Crystal; Symmetry; Case; Functional; Remark; E_f [eV]
Cu₂PdSiTe₄; I4̄2m; neutral Cu_Si, 32-atom supercell, elemental reference states; TM; doubtful: it includes the strain energy of another functional's geometry; 0.6
Mn₂RhSe₄; P1; neutral V_Se (next to 4 Mn and 1 Rh), 35-atom supercell, elemental reference states; DFT (r2SCAN); -; 1.5
Bi₂Sb₄SeTe₈; P3m1; neutral Bi_Te (site 3 of 8), 45-atom supercell, elemental reference states; r2SCAN+D3(BJ); -; 1.3
Hf₃Ti₂C₂N₃; Imm2; neutral V_Ti (next to 4 C and 2 N), 50-atom supercell, elemental reference states; DFT-PBEsol; -; 5.4
Ba₈Au₅Ag; I4̄; neutral V_Ba (next to 1 Ag and 2 Au), 28-atom supercell, elemental reference states; DFT-PBEsol; -; 1.1
HfNiAl₅; P4/mmm; neutral Niᵢ, 28-atom supercell, elemental reference states; DFT-PBEsol; -; -0.7
WRhPtNi; I4̄m2; neutral V_Ni, 32-atom supercell, elemental reference states; DFT-PBEsol; -; 1.7
Co₂Ga₂Sn; P3̄m1; neutral V_Co, 30-atom supercell, elemental reference states; DFT-PBEsol; -; 0.3
VCu₅Al₂; Pmmm; neutral Al_Cu (next to 8 Cu), 32-atom supercell, elemental reference states; PET-OMat-S (machine-learned potential); -; -0.4
In7PAs4Sb2; P1; neutral P-on-As antisite (site 4 of 4), 28-atom cell, from the pure elements; MACE-MPA-0 (machine-learned potential); -; 0.1
Sr₂HfTiO₆; C2/m; neutral Hf_Sr, 30-atom supercell, elemental reference states; hybrid DFT (HSE06); doubtful: it includes the strain energy of another functional's geometry; 2.1
Ti₂VO₆; P4₂/mnm; neutral v_Ti, 36-atom supercell, elemental reference states; GAM; doubtful: it includes the strain energy of another functional's geometry; 5.7
In6GaPAs6; Imm2; neutral Ga-on-As antisite (site 4 of 6), 28-atom cell, from the pure elements; DFT (LDA); -; 1.7
ZrPd₅As; P4/mmm; neutral As_Pd (12-fold site), 28-atom supercell, elemental reference states; DFT-PBEsol; -; 1.3
NbW₃Si₈; P4/mmm; neutral V_W (site 2 of 2), 48-atom supercell, elemental reference states; DFT-PBEsol; -; 3.7
LaY₂AlC; P4/mmm; neutral V_C, 40-atom supercell, elemental reference states; DFT (r2SCAN); -; 1.2
Na₂AgAsS₄; I4̄; neutral S_Ag, 32-atom supercell, elemental reference states; WC; doubtful: it includes the strain energy of another functional's geometry; 0.8
La4CoCl5; C2/m; neutral Cl vacancy (site 1 of 3), 30-atom cell, from the pure elements; DFT-PBEsol; -; 4.1
Pd₃Au₁₂In; P4/mmm; neutral V_Pd (site 1 of 2), 32-atom supercell, elemental reference states; DFT (r2SCAN); -; 0.8
Fr₄TiSe₄; I4̄2m; neutral V_Fr, 36-atom supercell, elemental reference states; DFT (r2SCAN); -; 3.2
HfTaS₂Te₂; P3m1; neutral V_S (next to 3 Ta), 24-atom supercell, elemental reference states; r2SCAN+D3(BJ); -; 3.0
La₅Ru₂Zn; Fmmm; neutral V_Ru, 32-atom supercell, elemental reference states; DFT (r2SCAN); -; 1.1
HfCu₈In₃; P3m1; neutral V_In (next to 12 Cu and 4 In), 36-atom supercell, elemental reference states; hybrid DFT (HSE06); doubtful: it includes the strain energy of another functional's geometry; 0.4
LaIr₂Ge₂; P4/nmm; neutral V_Ge (5-fold site), 30-atom supercell, elemental reference states; MACE-MPA-0 (machine-learned potential); -; 3.3